First-principles data

Compound	Symmetry	System	Functional	Electron work function [eV]
CoCu2	I4/mmm	(001) face, film thickness 16.5 Å	r2SCAN	4.55
La3Co2Ga3	C2/m	(010) face, film thickness 10.9 Å	r2SCAN	3.34